- ZnAu<sub>4</sub>Ba<sub>2</sub>Si<sub>3</sub> in P-4m2: r²SCAN Re ε<sub>r</sub> at 633 nm wavelength -0.98, imaginary dielectric function ε<sub>2</sub>(633 nm) 18
- Zn<sub>5</sub>Ni<sub>5</sub>La<sub>2</sub> in Pmmm: r²SCAN Re ε<sub>r</sub> at 633 nm wavelength -6.2, imaginary dielectric function ε<sub>2</sub>(633 nm) 17
- Ni<sub>4</sub>Sb<sub>3</sub>Se<sub>5</sub> in R3: r²SCAN Re ε<sub>r</sub> at 633 nm wavelength 5.1, imaginary dielectric function ε<sub>2</sub>(633 nm) 23
- GaMn in I4/mmm: r²SCAN Re ε<sub>r</sub> at 633 nm wavelength -1.3, imaginary dielectric function ε<sub>2</sub>(633 nm) 24